With r2SCAN, we obtain for Ta6MnRu (I4/mmm) a per-atom electron population of the occupied Ta(5d) states of 4.0, a Ta 5d-band center vs. E<sub>F</sub> (occupied states) of -2.29 eV, a per-atom electron population of the occupied Mn(3d) states of 6.0, a Mn 3d-band center vs. E<sub>F</sub> (occupied states) of -1.65 eV, a per-atom electron population of the occupied Ru(4d) states of 7.3 and a Ru 4d-band center vs. E<sub>F</sub> (occupied states) of -3.35 eV. Calculations on Sc<sub>2</sub>Pt<sub>3</sub>Si<sub>5</sub> (Ibam, No. 72) with r2SCAN yield a per-atom electron population of the occupied Sc(3d) states of 1.9, a Sc 3d-band center vs. E<sub>F</sub> (occupied states) of -2.52 eV, a per-atom electron population of the occupied Pt(5d) states of 8.9, a Pt 5d-band center vs. E<sub>F</sub> (occupied states) of -5.31 eV, a per-atom electron population of the occupied Si(3p) states of 2.9 and a Si 3p-band center vs. E<sub>F</sub> (occupied states) of -4.86 eV. Calculations on Ba5Bi2O2 (C2/m) with r2SCAN+rVV10 yield a per-atom electron population of the occupied Ba(5p) states of 5.9, a DOS-weighted average of E − E<sub>VBM</sub> over occupied Ba 5p states of -13.20 eV, a per-atom electron population of the occupied Bi(6s) states of 1.8, a DOS-weighted average of E − E<sub>VBM</sub> over occupied Bi 6s states of -9.28 eV, a per-atom electron population of the occupied Bi(6p) states of 4.8 and a DOS-weighted average of E − E<sub>VBM</sub> over occupied Bi 6p states of -0.76 eV. Calculations on GaMo4S8 (F-43m) with r2SCAN yield a per-atom electron population of the occupied Ga(4s) states of 1.0, a DOS-weighted average of E − E<sub>VBM</sub> over occupied Ga 4s states of -8.50 eV, a per-atom electron population of the occupied Ga(4p) states of 1.7, a per-atom electron population of the occupied Mo(4d) states of 5.1, a DOS-weighted average of E − E<sub>VBM</sub> over occupied Mo 4d states of -2.88 eV and a per-atom electron population of the occupied S(3p) states of 4.4. With r2SCAN+rVV10, we obtain for RbFe<sub>2</sub>Te<sub>3</sub> (Cmcm, No. 63) a per-atom electron population of the occupied Rb(4p) states of 6.0, a DOS-weighted average of E − E<sub>VBM</sub> over occupied Rb 4p states of -11.34 eV, a per-atom electron population of the occupied Fe(3d) states of 6.6, a DOS-weighted average of E − E<sub>VBM</sub> over occupied Fe 3d states of -3.25 eV, a per-atom electron population of the occupied Te(5s) states of 1.9 and a DOS-weighted average of E − E<sub>VBM</sub> over occupied Te 5s states of -10.95 eV. Calculations on Co<sub>4</sub>Al<sub>13</sub> (C2/m, No. 12) with r2SCAN yield a per-atom electron population of the occupied Co(3d) states of 8.1, a Co 3d-band center vs. E<sub>F</sub> (occupied states) of -2.36 eV, a per-atom electron population of the occupied Al(3p) states of 2.2 and an Al 3p-band center vs. E<sub>F</sub> (occupied states) of -4.65 eV. Calculations on RbPaGeO<sub>5</sub> (C2/c, No. 15) with r2SCAN yield a per-atom electron population of the occupied Rb(4p) states of 5.9, a DOS-weighted average of E − E<sub>VBM</sub> over occupied Rb 4p states of -8.27 eV, a per-atom electron population of the occupied Pa(6d) states of 1.6, a DOS-weighted average of E − E<sub>VBM</sub> over occupied Pa 6d states of -2.82 eV, a per-atom electron population of the occupied Pa(5f) states of 1.5 and a DOS-weighted average of E − E<sub>VBM</sub> over occupied Pa 5f states of -1.64 eV. Calculations on Th3P4-type Gd<sub>3</sub>S<sub>4</sub> with r2SCAN yield a per-atom electron population of the occupied Gd(5d) states of 1.9, a per-atom electron population of the occupied Gd(4f) states of 7.1, a Gd 4f-band center vs. E<sub>F</sub> (occupied states) of -6.41 eV, a per-atom electron population of the occupied S(3p) states of 4.6 and a S 3p-band center vs. E<sub>F</sub> (occupied states) of -4.89 eV.